Calculated properties

Formula & Symmetry & System & Functional & Result \\
\hline
orthorhombic Pb2ZrHfO6 & Pmm2, no. 25 & with the lattice vectors of Pb2ZrTiO6 & DFT-HSE06 & computed band gap 3.19 eV \\
TiSnS3Se & P3m1 & - & DFT (LDA) & mean density of states in a window of roughly ±0.4 eV centred on E_F 0.484 states/eV per atom \\